First-principles data

| compound | case | functional | remark | result |
|---|---|---|---|---|
| amorphous InGaZnO4 of low density (5.53 g/cm³) | nearest metal to an H on metal at interstitial H (charge -1) | DFT-r2SCAN | such values missed their lab check; a learned potential made the glass; most sites include a lasting rearrangement of the glass; most sites probably have a lower form | gallium-71 quadrupolar coupling magnitude C_Q averaged across 8 sites where the atom is gallium 22.6 MHz; absolute ⁷¹Ga C_Q (lowest of 8 sites where that metal is Ga) 7.6 MHz; ⁷¹Ga nuclear quadrupole coupling constant C_Q (largest absolute value, 8 sites with Ga in that position) 34.0 MHz; standard deviation (1σ) of the magnitude of the ⁷¹Ga quadrupolar coupling constant C_Q over 8 sites where that atom is Ga 9.5 MHz; mean magnitude of the ⁷¹Ga quadrupole coupling constant C_Q over the 4 sites bonded to 3 O and 1 H 30.2 MHz |
| a-InGaO (In:Ga = 3:1) | metal atom (of those within 4 Å) whose 1s level changes most at an O vacancy (charge +2) | DFT-r2SCAN | such values missed their lab check; a learned potential made the glass; some sites aren't minima in HSE06; some sites include a lasting rearrangement of the glass | gallium-71 quadrupolar coupling magnitude C_Q averaged across 8 sites where the atom is gallium 19.9 MHz; absolute ⁷¹Ga C_Q (lowest of 8 sites where that metal is Ga) 10.4 MHz; ⁷¹Ga nuclear quadrupole coupling constant C_Q (largest absolute value, 8 sites with Ga in that position) 30.3 MHz; standard deviation (1σ) of the magnitude of the ⁷¹Ga quadrupolar coupling constant C_Q over 8 sites where that atom is Ga 7.1 MHz; average absolute C_Q of ⁷¹Ga, 5 sites with 4 O neighbours 22.3 MHz; average absolute C_Q of ⁷¹Ga, 3 sites with 5 O neighbours 16.0 MHz |
| amorphous mixed oxide of indium, gallium and zinc in the atomic proportions 3:2:1 | nearest metal to an H on metal at an O vacancy holding one H (charge -1; with two electrons trapped on metals) | LAK on r²SCAN geometries | such values missed their lab check; a learned potential made the glass; most sites may ionize in a larger cell; some sites include a lasting rearrangement of the glass; most sites are probably less stable than at charge +1 | ⁷¹Ga nuclear quadrupole coupling constant C_Q (largest absolute value, 15 sites with Ga in that position) 37.8 MHz; standard deviation (1σ) of the magnitude of the ⁷¹Ga quadrupolar coupling constant C_Q over 15 sites where that atom is Ga 7.6 MHz; mean magnitude of the ⁷¹Ga quadrupole coupling constant C_Q over the 7 sites bonded to 3 O and 1 H 22.7 MHz; mean magnitude of the ⁷¹Ga quadrupole coupling constant C_Q over the 8 sites bonded to 4 O and 1 H 20.8 MHz |
| amorphous mixed oxide of indium, gallium and zinc in the atomic proportions 2:3:1 | nearest metal to an H on metal at an O vacancy holding one H (charge +1) | DFT-r2SCAN | such values missed their lab check; a learned potential made the glass; some sites include a lasting rearrangement of the glass | gallium-71 quadrupolar coupling magnitude C_Q averaged across 20 sites where the atom is gallium 18.9 MHz; absolute ⁷¹Ga C_Q (lowest of 20 sites where that metal is Ga) 3.1 MHz; ⁷¹Ga nuclear quadrupole coupling constant C_Q (largest absolute value, 20 sites with Ga in that position) 29.7 MHz; standard deviation (1σ) of the magnitude of the ⁷¹Ga quadrupolar coupling constant C_Q over 20 sites where that atom is Ga 7.4 MHz; mean magnitude of the ⁷¹Ga quadrupole coupling constant C_Q over the 13 sites bonded to 3 O and 1 H 16.5 MHz; mean magnitude of the ⁷¹Ga quadrupole coupling constant C_Q over the 7 sites bonded to 4 O and 1 H 23.3 MHz |
| amorphous mixed oxide of indium, gallium and zinc in the atomic proportions 2:1:1 | nearest metal to an H on metal at interstitial H (charge -1) | LAK on r²SCAN geometries | such values missed their lab check; a learned potential made the glass; some sites include a lasting rearrangement of the glass; most sites probably have a lower form | gallium-71 quadrupolar coupling magnitude C_Q averaged across 8 sites where the atom is gallium 17.4 MHz; absolute ⁷¹Ga C_Q (lowest of 8 sites where that metal is Ga) 2.8 MHz |
| amorphous mixed oxide of indium, gallium and zinc in the atomic proportions 1:1:2 | metal atom (of those within 4 Å) whose 1s level changes most at an O vacancy (charge +2) | LAK on r²SCAN geometries | such values missed their lab check; a learned potential made the glass; some sites aren't minima in HSE06; most sites include a lasting rearrangement of the glass | gallium-71 quadrupolar coupling magnitude C_Q averaged across 6 sites where the atom is gallium 36.0 MHz; absolute ⁷¹Ga C_Q (lowest of 6 sites where that metal is Ga) 24.9 MHz; ⁷¹Ga nuclear quadrupole coupling constant C_Q (largest absolute value, 6 sites with Ga in that position) 62.0 MHz; standard deviation (1σ) of the magnitude of the ⁷¹Ga quadrupolar coupling constant C_Q over 6 sites where that atom is Ga 13.8 MHz |
| amorphous Ga2O3 | metal with a share of the trapped electrons at an O vacancy holding one H (charge -1; with two electrons trapped on metals) | LAK on r²SCAN geometries | such values missed their lab check; a learned potential made the glass; some sites aren't minima in HSE06; some sites include a lasting rearrangement of the glass | gallium-71 quadrupolar coupling magnitude C_Q averaged across 52 sites where the atom is gallium 26.7 MHz; absolute ⁷¹Ga C_Q (lowest of 52 sites where that metal is Ga) 11.8 MHz; ⁷¹Ga nuclear quadrupole coupling constant C_Q (largest absolute value, 52 sites with Ga in that position) 41.2 MHz; standard deviation (1σ) of the magnitude of the ⁷¹Ga quadrupolar coupling constant C_Q over 52 sites where that atom is Ga 6.4 MHz; mean magnitude of the ⁷¹Ga quadrupole coupling constant C_Q over the 3 sites bonded to 2 O and 1 H 25.6 MHz; average absolute C_Q of ⁷¹Ga, 37 sites with 3 O neighbours 27.0 MHz |